Computed values

Q: What does PBE linear response give for RuCrBa$_{2}$O$_{6}$ in P6$_{3}$mc, hexagonal (transition: Curie)?
A: The Curie-Weiss temperature from linear response is -1059 K and the width of the magnon spectrum calculated by linear response is 293 meV.

Q: What does r2SCAN linear response give for RuLaBa$_{2}$O$_{6}$ in R$\bar{3}$, rhombohedral (transition: Néel)?
A: The Curie-Weiss temperature from linear response is -183 K.

Task: estimate the r2SCAN linear response result for MoCl$_{4}$ in P$\bar{1}$, triclinic.
Answer: Curie-Weiss temperature from linear response -71 K
Experiment gives MoCl4 (phase not stated) a Curie-Weiss temperature of -34 K.

Q: What does r2SCAN linear response give for TlVCl3 in P63/mmc (transition: Néel)?
A: The Curie-Weiss temperature from linear response is -428 K.

Task: estimate the PBE linear response result for half-Heusler SnAuMn (transition: Curie).
Answer: Curie-Weiss temperature from linear response 897 K and width of the magnon spectrum calculated by linear response 137 meV

Task: estimate the r2SCAN linear response result for FeF$_{3}$ in P6/mmm, hexagonal.
Answer: Curie-Weiss temperature from linear response -683 K
In the lab, FeF3 (P6/mmm) shows a Curie-Weiss temperature of -600 K (hexagonal tungsten bronze, approximate).

Task: estimate the r2SCAN linear response result for Ca2CrRuO6 in P21/c (transition: Curie).
Answer: Curie-Weiss temperature from linear response -593 K and width of the magnon spectrum calculated by linear response 120 meV

Q: What does r2SCAN linear response give for Fe$_{2}$SrO$_{4}$ in Cmmm, orthorhombic?
A: The Curie-Weiss temperature from linear response is -1078 K.

Task: estimate the PBE+U linear response result for Ba2BiCoO6 in I4/mmm (transition: Néel).
Answer: Curie-Weiss temperature from linear response -450 K

Task: estimate the PBE+U linear response result for Mn$_{2}$LuTe$_{5}$ in P4/nmm, tetragonal (transition: Néel).
Answer: Curie-Weiss temperature from linear response -1161 K, width of the magnon spectrum calculated by linear response 79 meV and spin-wave velocity (linear response) 24.5 km/s

Q: What does r2SCAN linear response give for Fe$_{2}$PbSe$_{4}$ in I422, tetragonal (transition: Néel)?
A: The Curie-Weiss temperature from linear response is -1915 K, the width of the magnon spectrum calculated by linear response is 214 meV and the spin-wave velocity (linear response) is 104.9 km/s.

Task: estimate the r2SCAN linear response result for CrFeLi$_{2}$S$_{4}$ in P2/m, monoclinic (transition: Néel).
Answer: Curie-Weiss temperature from linear response -441 K

Task: estimate the PBE linear response result for RhFe$_{3}$ in Pm$\bar{3}$m, cubic (transition: Curie).
Answer: Curie-Weiss temperature from linear response 1270 K and width of the magnon spectrum calculated by linear response 574 meV

Task: estimate the r2SCAN+U linear response result for wurtzite MnO (transition: Néel).
Answer: Curie-Weiss temperature from linear response -839 K
In experiments on MnO (fcc, Fm-3m), the Curie-Weiss temperature is -610 K.

Q: What does r2SCAN linear response give for Ru$_{2}$BaO$_{5}$F$_{2}$ in C2, monoclinic (transition: Néel)?
A: The Curie-Weiss temperature from linear response is -1107 K.

Task: estimate the PBE linear response result for Ru$_{3}$Mn$_{3}$BAs$_{2}$ in P$\bar{6}$2m, hexagonal (transition: Curie).
Answer: Curie-Weiss temperature from linear response 640 K and width of the magnon spectrum calculated by linear response 139 meV

Task: estimate the r2SCAN linear response result for MnLiSb in P4/nmm, tetragonal (transition: Néel).
Answer: Curie-Weiss temperature from linear response -2517 K

Q: What does PBE+U linear response give for BaSrMn4P4 in P4/mmm, no. 123 (transition: Néel)?
A: The Curie-Weiss temperature from linear response is -2220 K, the width of the magnon spectrum calculated by linear response is 106 meV and the spin-wave velocity (linear response) is 32.6 km/s.

Q: What does PBE+U linear response give for PdCoRb$_{2}$F$_{6}$ in Fm$\bar{3}$m, cubic (transition: Curie)?
A: The Curie-Weiss temperature from linear response is -425 K, the width of the magnon spectrum calculated by linear response is 123 meV and the spin stiffness D from linear-response theory is 1375 meV Å².

Q: What does r2SCAN linear response give for VFeSrO$_{5}$ in C2/c, monoclinic (transition: Néel)?
A: The Curie-Weiss temperature from linear response is -739 K, the width of the magnon spectrum calculated by linear response is 90 meV and the spin-wave velocity (linear response) is 47.6 km/s.

Q: What does r2SCAN linear response give for V$_{2}$NaO$_{5}$ in C2/m, monoclinic?
A: The Curie-Weiss temperature from linear response is 248 K.

Q: What does r2SCAN linear response give for VTcCl6 in P312 (transition: Néel)?
A: The Curie-Weiss temperature from linear response is -300 K, the width of the magnon spectrum calculated by linear response is 61 meV and the spin-wave velocity (linear response) is 23.1 km/s.

Q: What does r2SCAN linear response give for LiCu3O4 in P-1?
A: The Curie-Weiss temperature from linear response is -45 K.

Task: estimate the r2SCAN linear response result for Ir$_{2}$Sr$_{2}$Rb$_{2}$O$_{9}$ in P$\bar{3}$m1, trigonal (transition: Néel).
Answer: Curie-Weiss temperature from linear response -685 K